Computed values

Compound & System & Theory & Remark & Bader charge of Hf (ground state) [e] & Bader charge of Hf (with the core hole, counting its charge) [e] \\
\hline
amorphous HfO2 with 6.7 OH per nm² & surface Hf atom (bonded to 7 O; 2.6 Å below the adsorbate-free surface's top heavy atom) beside intact adsorbed HfCp(NMe2)3, coverage 0.84 per nm² & r²SCAN on r²SCAN+rVV10 geometries & one small patch, and a learned potential made the glass; at best metastable, as a reacted form is lower; a bond of the surface opens & 2.65 & 2.80 \\